Computed values

Crystal, System, Functional, Remark, Result
N substituting for one Si atom at a depth of 2.8 Å in Si/Ti-terminated C54-TiSi2(131), "a < b < c setting, N relaxes off-site", r²SCAN+rVV10 on rescaled rev-vdW-DF2 geometries, the same calculation in rev-vdW-DF2 missed its lab check on pure metals, "ΔE_sub (N from NH3(g) − 3/2 H2(g), Si to Si(s)) 2.30 eV; segregation energy E_seg with respect to the same type of site at a depth of 4.6 Å (negative if this site is favoured) -0.44 eV"
"In-Ga-Zn oxide (amorphous, 10:1:1 metal atomic ratio)", "In atom (neighbours O at 2.03, 2.10, 2.19 and 2.31 Å; H at 1.85 Å; nearest metal Ga at 3.16 Å; 1.85 Å from the defect) at an O vacancy holding one H (charge +1; as H on metal; the missing O was bonded to 4 In; nearest metals In at 2.0 Å, In at 2.3 Å, In at 2.6 Å, In at 2.7 Å and Ga at 3.4 Å)", HSE06 on r²SCAN geometries, "such values missed their lab check, which had only other elements; a learned potential made the glass", QCC C_Q for In-115 -287 MHz; electric field gradient asymmetry parameter 0.37
gas-phase abstraction Ir(EtCp)(chd) + CH3 → Ir(cyclo[C(CH2CH2)CHCHCHCH])(chd) + CH4, "chd: 1,3-cyclohexadiene", ωB97X-D3(BJ), -, entropy of reaction at 298 K and 1 bar -1.3 J/(mol K); ΣZPE(products) − ΣZPE(reactants) 0.2 kJ mol⁻¹
"reaction RhS2⁺(g, rearranged) → RhS(g) + S⁺(g)", -, ωB97M-V//ωB97X-D3(BJ), "not checked against measurements; unsure, as CCSD(T) disagrees; a ground state's spin is unsure", 0 K dissociation energy 6.57 eV
"O-terminated TiN(111) (1 ML of O on the sites of the next N layer, with H on one third of the O atoms)", "B atom (bonded to 3 Cl, and to O of the surface) of intact adsorbed BCl3, adsorbed at an areal density of 1.08/nm²", RPBE ΔSCF on r²SCAN+rVV10 geometries, not checked against measurements; an idealized termination, "B 1s binding energy shift relative to B bonded to 3 Cl in gas-phase BCl3, with the work function of the adsorbate-free surface added -3.48 eV"
HCl on the fluorinated (001) surface of monoclinic HfO2 carrying 7.6 bridging F atoms per nm², "coverage 0.95 per nm², reacted: split into Cl (on Hf) and H (on O), 1 Cl-H bond opened", r²SCAN+rVV10, "one of several forms of this termination; the surface is metastable, as it has a lower form", shortest bond from adsorbate Cl to surface Hf 2.44 angstrom; shortest bond from adsorbate H to surface O 0.97 angstrom
SiCl3CH2CHCH2 adsorbed on Si-terminated MnP-type RhSi(011) (axes b < a < c), -, detailed balance with unit sticking on r²SCAN+rVV10//rev-vdW-DF2, the same calculation in rev-vdW-DF2 missed its lab check on binding energies, log10 k_des (s⁻¹) at 200 °C 6.5; log10 k_des (s⁻¹) at 300 °C 8.7; log10 k_des (s⁻¹) at 400 °C 10.2
"bare cubic TaN(100), distorted", "etch step CCl4(g) → CCl3 (on 2 Ta) + Cl (on 1 Ta), where the CCl3 is held only through its Cl, with no bond from its C to the surface (CCl4 breaking its C-Cl bond), 1.54 nm² cell", rev-vdW-DF2//r²SCAN+rVV10, not checked against measurements; a far lower form of the product probably exists; its electronic state is in doubt; the ideal slab's distortion is peculiar to this cell, energy of the product relative to the separated reactants -3.14 eV